DFT results

Q: What does PET-MAD-S 1.6 (machine-learned potential) give for ZrTaC2 [P4/mmm]?
A: The enthalpy of formation is -0.88 eV per atom.

Task: estimate the r²SCAN+rVV10 result for 3C-germanium carbide.
Answer: enthalpy of formation 0.30 eV per atom

Task: estimate the PET-OMat-S (machine-learned potential) result for the nickel thallium sulfide Ni$_2$TlS$_2$ [I4/mmm, tetragonal].
Answer: enthalpy of formation -0.33 eV per atom

Q: What does LDA give for Ta$_2$O$_5$ (tantalum pentoxide) [I4/mmm, tetragonal] (remark: doubtful: it includes the strain energy of another functional's geometry)?
A: The enthalpy of formation is -2.95 eV per atom.
Experiment gives Ta2O5 (phase not stated) a formation enthalpy of -2090 kJ/mol (298 K).

Q: What does PBEsol give for the iridium nickel silicide IrNiSi$_2$ [Pmm2, orthorhombic]?
A: The enthalpy of formation is -0.59 eV per atom.

Q: What does TPSS give for Co3NiTi2 [Amm2] (remark: doubtful: it includes the strain energy of another functional's geometry)?
A: The enthalpy of formation is -0.27 eV per atom.

Task: estimate the PBEsol result for the iron cobalt platinum boride FeCo$_2$PtB$_4$ [Pm, monoclinic].
Answer: enthalpy of formation -0.33 eV per atom

Task: estimate the MACE-MPA-0 (machine-learned potential) result for the gadolinium silver boride GdAg$_3$B [Pm$\bar{3}$m, cubic].
Answer: enthalpy of formation 0.13 eV per atom

Q: What does PBE+D3(BJ) give for ordered Sc$_2$Se$_{0.5}$Te$_{2.5}$ [Cm, monoclinic]?
A: The enthalpy of formation is -1.16 eV per atom.

Q: What does WC give for Hf$_3$CN$_2$ [C2/m, monoclinic] (remark: doubtful: it includes the strain energy of another functional's geometry)?
A: The enthalpy of formation is -1.68 eV per atom.

Q: What does vdW-DF-C09 give for intermetallic Pd$_3$Ga$_7$ [Im$\bar{3}$m, cubic] (remark: doubtful: it includes the strain energy of another functional's geometry)?
A: The enthalpy of formation is -0.43 eV per atom.

Task: estimate the rSCAN result for the hafnium palladium germanide HfPdGe [P4/nmm, tetragonal] (remark: doubtful: it includes the strain energy of another functional's geometry).
Answer: enthalpy of formation -0.31 eV per atom